Calculations on Sc6AlN7 [I4/mmm, no. 139] (under an applied pressure of 3 GPa) with DFT-PBEsol yield a theoretical Eg of 0.00 eV.
With OFR2, we obtain for Cr4ZrSe8 [P-3m1, no. 164] a DOS near EF (about ±0.4 eV) of 0.356 states/eV per atom, a spin polarization around the Fermi energy of 57.33 % and a largest on-site spin moment of 2.885 Bohr magnetons.
Calculations on Ba2RuFeO6 [Fm-3m, no. 225] with AM05 yield a DOS near EF (about ±0.2 eV) of 0.672 states/eV per atom, a spin polarization around the Fermi energy of 59.28 % and a largest on-site spin moment of 3.617 Bohr magnetons.
Calculations on Bi3RuSc2O9 [P-3m1] with PBEsol+DMFT yield a largest paramagnetic-state d-shell local moment at long times of 0.894 Bohr magnetons and a maximum instantaneous local moment of a d shell of 1.471 Bohr magnetons.
With DFT (LDA), we obtain for C2H6Hg2O6S2 [C2/c, no. 15] (under an applied pressure of 3 GPa) a theoretical Eg of 3.20 eV.
Calculations on ordered Nb3As0.75P0.25 [Fm-3, no. 202] with SG4 (remark: doubtful: the average over energy may be far from the value at the Fermi level itself, and can even change the other way) yield a DOS near EF (about ±0.4 eV) of 0.644 states/eV per atom.
With GW (G₀W₀@HSE06), we obtain for C4H4Cl2 [P-1, no. 2] a theoretical Eg of 5.73 eV.
With DFT-r2SCAN, we obtain for BeZnSe2 [Cm] (+1.6% uniaxial strain along [010], other dimensions held) a CBM effective mass of 0.19 m_e.